Calculated properties

At the PBE level, Ti4Pt4SnPb3 [P-43m] (remark: doubtful: it includes the strain energy of another functional's geometry) shows an energy of mixing from TiPtSn and TiPtPb in the F-43m structure of -0.181 meV/atom.